Calculated properties

| Formula | Symmetry | Theory | Lightness (L*) | CIELAB a* | CIELAB b* | CIELAB chroma C* |
|---|---|---|---|---|---|---|
| MoMnRhGe | F4̄3m, #216 | DFT-r2SCAN | 79 | 0.00 | 2 | 2 |
| FeRhPdPt | I4̄m2, #119 | DFT-r2SCAN | 85 | 1 | -1 | 1 |
| Ni₃AgZn₄ | R3̄m, #166 | DFT-r2SCAN | 75 | 4 | 15 | 15 |
| Y₄Ni₃Ru | P4/mmm, #123 | DFT-r2SCAN | 74 | 2 | 3 | 4 |
| Bi₂SbTe₃ | P3̄m1, #164 | r2SCAN+rVV10 | 87 | -1 | -3 | 4 |
| Ba₅PdAu₄ | P4/mmm, #123 | DFT-r2SCAN | 70 | -4 | 4 | 5 |
| Ti₈FeAg₃ | P4/mmm, #123 | DFT-r2SCAN | 82 | -1 | 2 | 2 |
| Pt3In2Sn | Cmcm | DFT-r2SCAN | 79 | 3 | 10 | 10 |
| CaYbSbI | R3m, #160 | r2SCAN+rVV10 | 60 | -2 | 0.00 | 2 |
| SrPdSbO6 | P312 | DFT-r2SCAN | 46 | 0.00 | -9 | 9 |
| Rh₂IrGe₄ | C2/m, #12 | DFT-r2SCAN | 75 | 0.00 | 3 | 3 |
| RhV₂S₆ | C2/m, #12 | r2SCAN+rVV10 | 69 | -1 | 0.00 | 1 |
| PtZnSb | F4̄3m, #216 | DFT-r2SCAN | 71 | 4 | -1 | 4 |
| Ru₂Ga | I4/mmm, #139 | DFT-r2SCAN | 81 | 1 | -4 | 4 |
| Rh4Sn3Te | Pm | DFT-r2SCAN | 77 | 1 | 4 | 4 |
| Ti3Rh2Cu | Cmmm | DFT-r2SCAN | 70 | 6 | -1 | 6 |
| MoCo2Zn | Fm-3m | DFT-r2SCAN | 86 | -1 | 1 | 2 |
| Sc₂CoPd | P4/mmm, #123 | DFT-r2SCAN | 75 | 4 | 6 | 7 |
| SrSnSb | P4/nmm | r2SCAN+rVV10 | 72 | 1 | 11 | 11 |
| BaScIn | P4/nmm, #129 | DFT-r2SCAN | 73 | -1 | 1 | 1 |
| Ti₆Al₂O | P3̄m1, #164 | DFT-r2SCAN | 78 | 2 | 4 | 5 |
| PdAl₅ | I4/mcm, #140 | DFT-r2SCAN | 85 | -1 | -2 | 2 |
| CaAg₅Ga₇ | Imm2, #44 | DFT-r2SCAN | 88 | 0.00 | 2 | 2 |
| Zr₅Si₂Bi | I4/mcm, #140 | DFT-r2SCAN | 73 | -1 | 3 | 3 |
| Sc2Pd2Ga3Ge | Cm | DFT-r2SCAN | 78 | 1 | 2 | 2 |
| RuRhZnGe | F4̄3m, #216 | DFT-r2SCAN | 75 | -4 | -1 | 4 |
| Zr₂TiAuN | P4/mmm, #123 | DFT-r2SCAN | 77 | 1 | 1 | 1 |
| Hf4GaSi | P4/mcc | DFT-r2SCAN | 73 | 0.00 | -1 | 1 |
| Re₇B₃ | P6₃mc, #186 | DFT-r2SCAN | 80 | 1 | 4 | 4 |
| Na₄PaO₅ | I4/m, #87 | DFT-r2SCAN | 44 | -1 | 3 | 3 |
| Mg₂Pd₈P | P4/mmm, #123 | DFT-r2SCAN | 82 | 1 | 4 | 4 |
| Mg5In8Sn | I-4 | DFT-r2SCAN | 91 | 1 | -1 | 1 |